formula  space group  system  functional  remark  result
CF<sub>3</sub> on an initially clean (111) surface of CoSi<sub>2</sub>, topmost layers Si-Co-Si  -  intact molecule, surface coverage 0.91 nm^-2  r2SCAN+rVV10  at best metastable, as a reacted form is lower in r2SCAN+rVV10  net QTAIM charge of the adsorbate -0.74 e; adsorption-induced work function change 0.28 eV; absolute net spin population of the adsorbate from Hirshfeld analysis 0.00 μ_B
otherwise clean Si(111)-2×2 with adatoms  -  reaction H* + H* → H2(g) (recombinative desorption) at an adatom and the nearest rest atom (Si-H and Ge-H), 1.54 nm² cell  RPBE//r2SCAN+rVV10  r2SCAN+rVV10 missed its lab check on barriers  forward reaction barrier, E<sub>a</sub>,fwd 1.93 eV; reverse reaction barrier relative to the adsorbed product state 1.02 eV
SiH<sub>3</sub>CH<sub>3</sub> dissociation into CH<sub>3</sub> and SiH<sub>3</sub> on the Si-terminated (011) surface of MnP-type RhSi (lattice axes b < a < c)  -  -  RPBE//rev-vdW-DF2  -  apparent activation energy relative to the gas-phase reactant 2.12 eV
reaction Ti(N(CH3)2)4* → Ti(CH3NCH2)(N(CH3)2)3* + H* on Al-terminated Al3Ti(110)  -  -  harmonic transition-state theory on rev-vdW-DF2  this method missed its lab check on barriers; the barrier may be too low, as DFT didn't follow the whole path  base-10 logarithm of the forward reaction rate constant in s⁻¹ at 200 °C 2.0; base-10 logarithm of the forward reaction rate constant in s⁻¹ at 300 °C 4.1; base-10 logarithm of the forward reaction rate constant in s⁻¹ at 400 °C 5.5; log₁₀(k_−1/s⁻¹), reverse step, per site with θ = 1 for each reacting adsorbate, T = 300 °C 4.0; log10 of the reactive sticking coefficient at 300 °C -6.4
α-tin(II) oxide  -  N<sub>O</sub> center, chemical potentials referenced to the elemental phases  HSE06  an unsure finite-size correction; not checked against measurements  defect formation enthalpy with the Fermi energy at midgap 3.21 eV; energetically most favorable charge state, Fermi level halfway between VBM and CBM -1 e; formation energy in the -1 charge state with the Fermi level at the valence band maximum 3.38 eV
W(110) with adsorbed SiO  -  -  detailed balance with unit sticking on r2SCAN+rVV10//rev-vdW-DF2  the same calculation in rev-vdW-DF2 missed its lab check on binding energies  log10 of the thermal desorption rate constant k<sub>des</sub> in s⁻¹ at 200 °C -24.7; log10 of the thermal desorption rate constant k<sub>des</sub> in s⁻¹ at 300 °C -17.5; log10 of the thermal desorption rate constant k<sub>des</sub> in s⁻¹ at 400 °C -12.5
gas-phase dissociation BiMe3 → BiMe2 + CH3  -  -  PBE0-D3(BJ)//ωB97X-D3(BJ)  not checked against measurements  D_0 2.14 eV
a 3-layer stack of InSe in AbbA BccB CbbC stacking  -  sites lettered from the bottom, anions in capitals  optB86b-vdW  not checked against measurements  difference in mean electrostatic potential at the atomic sites (layer 2 minus layer 1, counted from the bottom) 6.3 mV; difference in mean electrostatic potential at the atomic sites (layer 3 minus layer 2, counted from the bottom) -16.5 mV
amorphous SiO<sub>2</sub> with 4.1 OH/nm²  -  HfCl4 adsorbed on a full inhibitor layer of 2,2,6,6-tetramethyl-3,5-heptanedione (enol) (bound by Hthd + OH* → C11H19O2* + H2O; 1.4 per nm²), less one molecule per cell,, 1.45 nm² supercell  transition-state theory on ωB97M-V//r2SCAN+rVV10  not checked against measurements; one patch of a glass that a learned potential made; the slab has a lower form; with estimated vibrations  Arrhenius E<sub>a</sub> for molecular desorption at 250 °C 1.58 eV; log10 k<sub>des</sub> (k<sub>des</sub> in s⁻¹) for desorption of the intact molecule at 150 °C -1.1; log10 k<sub>des</sub> (k<sub>des</sub> in s⁻¹) for desorption of the intact molecule at 250 °C 2.5; log10 k<sub>des</sub> (k<sub>des</sub> in s⁻¹) for desorption of the intact molecule at 350 °C 4.9
TaAs  I41md  free-standing 1.8 nm thick (112) film, 16 atomic layers, unlike faces with the top one Ta-terminated  r2SCAN  not checked against measurements; magnetic here, unlike the bulk, perhaps spuriously  E − E<sub>bulk</sub> per atom at 0 K 0.234 eV per atom; excess energy normalized by the nominal surface area at 0 K 1.94 J/m²
reaction MoH2Cp2* → MoHCp2* + H* on Si-terminated Mo3Si(110)  -  -  r2SCAN+rVV10//rev-vdW-DF2  this method puts whole depositions too far uphill  reaction energy at infinite separation of the adsorbed species -0.23 eV
elemental ruthenium  P6<sub>3</sub>/mmc, hexagonal  Ag substituting for Ru at the (10-11) coherent twin boundary  r2SCAN  not checked against measurements  segregation energy at the smaller site in the fault plane (negative = bound) -0.048 eV; segregation energy at the lowest-energy site near the fault (negative = bound) -0.195 eV
a free-standing (101) film of 8 cation layers cut from polar orthorhombic (Pca21) ZrO2  -  polar axis c, with 1 × (Cl⁻ added on the positive face and H⁺ added on the negative face) per 37 Å² cell  r2SCAN+rVV10  not checked against measurements  mean bond length of Cl bound to 1 cation (at the polarization's positive face) 2.44 Å; mean Bader charge of Cl bound to 1 cation (at the polarization's positive face) -0.71 e; average M–O_3c bond length on the positive polar face 2.16 angstrom; average q<sub>Bader</sub> of O bound to 3 cations (P+ face) -1.30 e
amorphous indium gallium zinc oxide with an atomic ratio of In:Ga:Zn = 4:2:3  -  In atom (bonded to 6 O at 2.08 to 2.26 Å), no defects, quench #4  HSE06 on r2SCAN geometries  such values missed their lab check, which had only other elements; a learned potential made the glass  nuclear quadrupole interaction constant C_Q(¹¹⁵In) -164 MHz
interstitial Ga in a-SiCN:H with 39 at.% H  -  charge state q = +3, electron chemical potential at midgap, average over the cells' most stable sites  DD-PBE0 on r2SCAN geometries  not checked against measurements; the glass is a bond-switching model; the glass settled further in some cells  solution energy referenced to the isolated Ga atom 3.13 eV
cleavage of hydrogen from surface-bound AlHI, with AlI and H both staying adsorbed, on Al<sub>3</sub>Ta(110) terminated by aluminum  -  -  r2SCAN+rVV10//rev-vdW-DF2  this method puts whole depositions too far uphill; the surface itself rearranges  reaction energy at infinite separation of the adsorbed species 0.70 eV
H* transfer to an acac ligand of Ir(acac)2* giving Ir(acac)* + Hacac* on Ir(111)  -  Hacac: acetylacetone (enol), acac: acetylacetonate  harmonic transition-state theory on RPBE//rev-vdW-DF2  the saddle is only one stage's, and another may be higher; the barrier may be too low, as DFT didn't follow the whole path; DFT didn't follow the whole path  lg(k<sub>f</sub>/s⁻¹) at 200 °C, site-normalised, unit coverages 2.7; lg(k<sub>f</sub>/s⁻¹) at 300 °C, site-normalised, unit coverages 4.4; lg(k<sub>f</sub>/s⁻¹) at 400 °C, site-normalised, unit coverages 5.7; log₁₀(k_−1/s⁻¹), reverse step, per site with θ = 1 for each reacting adsorbate, T = 300 °C 2.7
nickel monoaluminide  Pm-3m, cubic  off-center N on the Ni site  PBEsol  not checked against measurements  relative formation energy of N (most stable site = 0) under extreme Ni-rich conditions, at which a native defect forms at no energy cost 0.06 eV; relative formation energy of N (most stable site = 0) under extreme Al-rich conditions, at which a native defect forms at no energy cost 0.00 eV; ΔE<sub>f</sub> relative to the most stable N site (midpoint chemical potentials) 0.00 eV
free pair of neutral beryllium and bromine atoms  -  lowest state found, repulsive part of V(R), classical collision of moving Br with stationary Be, lab-frame projectile energy  scalar-relativistic r2SCAN  not checked against measurements  nuclear stopping power per unit atomic number density at 987 eV 393 eV Å²; nuclear stopping power per unit atomic number density at 2960 eV 597 eV Å²; nuclear stopping power per unit atomic number density at 9866 eV 854 eV Å²; nuclear stopping power per unit atomic number density at 29599 eV 974 eV Å²
Si  Fd-3m  Ga on Si's site at the 90° Shockley partial, Burgers vector 1/6⟨112⟩, line along ⟨110⟩, glide plane (111), core structure: glide set, with the double-period reconstruction, one defect per 15.4 Å of line  r2SCAN  this method missed its lab check  binding energy to the dislocation (positive = attractive) at a Fermi level 0.07 eV above the VBM 0.37 eV; binding energy to the dislocation (positive = attractive) at a Fermi level 0.59 eV above the VBM 0.37 eV
SnMo<sub>6</sub>Se<sub>8</sub> Chevrel phase  -  r²SCAN geometry  LAK  -  Fermi velocity averaged over the Fermi surface 1.88 ×10⁵ m/s
rhenium  P6<sub>3</sub>/mmc, hexagonal  Sc replacing Re at the I<sub>2</sub> fault, (0001) plane,  r2SCAN  -  Q<sub>Bader</sub>(Sc), site nearest the fault plane 1.52 e; d<sub>min</sub>(Sc–X) at the site nearest the fault plane, X = any neighboring atom 2.821 angstrom; net atomic charge of Sc from Bader analysis, far from the fault 1.50 e; nearest-neighbor distance of Sc far from the fault 2.815 angstrom; defect relaxation volume away from the fault, in the bulk-like region 5.1 Å^3
beta-gallium sesquioxide  C2/m, monoclinic  Cu<sub>Ga</sub> center, charge +1, spin 3/2, on the Ga site with 6 O at a mean 2.00 Å, about Cs symmetry, nucleus: Ga with 4 O at 1.81 to 1.93 Å, 3.48 Å from the atom with the most spin, mean of 2 alike  DD-PBE0 on HSE06 geometries  the isotropic part lacks core polarization  gallium-69 contact hyperfine constant -19.4 MHz; axial hyperfine coupling constant b of ⁶⁹Ga (with A∥ = a + 2b) 0.24 MHz
t-phase ZrO<sub>2</sub> (P42/nmc) with 6.25% Al (cation-site basis) and 1.56% compensating O vacancies (O-site basis)  -  coherent with the (111) plane of the polar phase at +1% biaxial strain, in its own most stable orientation, one SQS supercell (Zr<sub>30</sub>Al<sub>2</sub>O<sub>63</sub>)  r2SCAN  the same calculation in r2SCAN+rVV10 missed its lab check; the tetragonal cell is distorted, and is tetragonal only on average  mean static dielectric constant at fixed strain 51.4; strain-clamped static relative permittivity normal to the film, c axis at about 55° to the normal 43.8; minimum principal value of the static relative permittivity tensor at fixed strain 19.3; intermediate principal component of the static permittivity tensor (clamped) 58.1; maximum principal static dielectric constant, strain-clamped 76.7